{"compound": "CdZrF6", "space_group": "P-31c", "method": "r2SCAN meta-GGA", "E_f [eV atom⁻¹]": -3.44}
{"compound": "K2Ru4As3P", "space_group": "Amm2", "method": "DFT (PBEsol)", "E_f [eV atom⁻¹]": -0.43}
{"compound": "VTa8", "space_group": "I4/mmm", "method": "PET-OMat-S (machine-learned potential)", "E_f [eV atom⁻¹]": 0.02}
{"compound": "Sr3Zn2Sn2", "space_group": "Immm", "method": "r2SCAN meta-GGA", "remark": "doubtful: it includes the strain energy of another functional's geometry", "E_f [eV atom⁻¹]": -0.60}
{"compound": "Ta2NiAs", "space_group": "P2_1/m", "method": "DFT (PBEsol)", "E_f [eV atom⁻¹]": -0.45}
{"compound": "LaCoAl4", "space_group": "Cmcm", "method": "r2SCAN meta-GGA", "remark": "doubtful: it includes the strain energy of another functional's geometry", "E_f [eV atom⁻¹]": -0.47}
{"compound": "MgTiHgGa", "space_group": "Pmmm", "method": "PET-OMat-S (machine-learned potential)", "E_f [eV atom⁻¹]": -0.20}
{"compound": "Ba2Hg2AsSbF2", "space_group": "P4mm", "method": "PBEsol+D3(BJ)", "remark": "doubtful: it includes the strain energy of another functional's geometry", "E_f [eV atom⁻¹]": -1.77}
{"compound": "La2AlGaO6", "space_group": "R-3", "method": "SevenNet-0 (machine-learned potential)", "E_f [eV atom⁻¹]": -3.02}
{"compound": "RbCuGaF6", "space_group": "P312", "method": "MS-B86bl", "E_f [eV atom⁻¹]": -2.20}
{"compound": "Ta2AuAg", "space_group": "Pmma", "method": "r2SCAN meta-GGA", "E_f [eV atom⁻¹]": 0.10}
{"compound": "ScNi4Cu", "space_group": "F-43m", "method": "SevenNet-l3i5 (machine-learned potential)", "E_f [eV atom⁻¹]": -0.36}
{"compound": "HfTi2Ga4", "space_group": "Immm", "method": "r2SCAN meta-GGA", "E_f [eV atom⁻¹]": -0.46}
{"compound": "HfReSe3Te", "space_group": "Pm", "method": "optB88-vdW", "remark": "doubtful: it includes the strain energy of another functional's geometry", "E_f [eV atom⁻¹]": -0.54}
{"compound": "CaTiCl6", "space_group": "R-3", "method": "PET-OMat-S (machine-learned potential)", "E_f [eV atom⁻¹]": -2.02}
{"compound": "TiCuGa2", "space_group": "Cmcm", "method": "DFT (PBEsol)", "E_f [eV atom⁻¹]": -0.31}
{"compound": "Zn4N2Se", "space_group": "Cmcm", "method": "DFT-LDA", "remark": "doubtful: it includes the strain energy of another functional's geometry", "E_f [eV atom⁻¹]": -0.16}
{"compound": "ordered Zn0.75Hg0.25Se", "space_group": "Cm", "method": "vdW-DF", "remark": "doubtful: it includes the strain energy of another functional's geometry", "E_f [eV atom⁻¹]": -0.62}
{"compound": "Ge2Si3C2", "space_group": "R3m", "method": "r2SCAN meta-GGA", "E_f [eV atom⁻¹]": 0.39}
{"compound": "Cs2NaVI6", "space_group": "P-3m1", "method": "LAK", "remark": "doubtful: it includes the strain energy of another functional's geometry", "E_f [eV atom⁻¹]": -1.44}
{"compound": "BaCdBiBr", "space_group": "P4/nmm", "method": "HSE06 hybrid DFT", "remark": "doubtful: it includes the strain energy of another functional's geometry", "E_f [eV atom⁻¹]": -1.23}
{"compound": "U2Cu2In", "space_group": "P4/mbm", "method": "DFT-LDA", "remark": "not the ground state; doubtful: it includes the strain energy of another functional's geometry", "E_f [eV atom⁻¹]": 0.41}
{"compound": "Zr2Ta4Mo2Si3Ge", "space_group": "C2", "method": "PET-OMAD-S (machine-learned potential)", "E_f [eV atom⁻¹]": -0.54}
{"compound": "SnGeSi10", "space_group": "P3m1", "method": "DFT-LDA", "remark": "doubtful: it includes the strain energy of another functional's geometry", "E_f [eV atom⁻¹]": 0.06}